First-principles data

With r2SCAN+rVV10, we obtain for a single NH3 molecule on pristine unsupported hexagonal BL SiO2 (at the transition state for passing through) a longest N-H bond length in the molecule of 1.009 Å, a mean outward in-plane relaxation of the nearest atoms around the opening, away from the guest of 0.06 Å, a maximum atomic displacement Δr_max within the membrane of 0.22 Å, a membrane deformation energy of 0.29 eV and a net magnetic moment of 0.00 μB.